Calculated properties

compound & space group & system & theory & result \\
\hline
tetragonal Sn₂CaBaO₆ & No. 121 & - & rigid-ion Morse (force field) & average volume per atom 13.3 Å3/atom \\
tetragonal Al₂GaSb₃ & No. 119 & under uniaxial strain of -0.5% in the [001] direction & PBEsol & lowest zone-center optical phonon frequency (negative if imaginary) 54.68 cm^-1 \\